First-principles data

| Crystal | Space group | Functional | 3p orbital population per P atom (occupied states) | Normalized first moment of the occupied P 3p projected density of states about the VBM [eV] | 2p orbital population per N atom (occupied states) | Normalized first moment of the occupied N 2p projected density of states about the VBM [eV] |
|---|---|---|---|---|---|---|
| TiAc2P2N6 | R-3m | r2SCAN | 1.6 | -5.85 | 4.1 | -3.29 |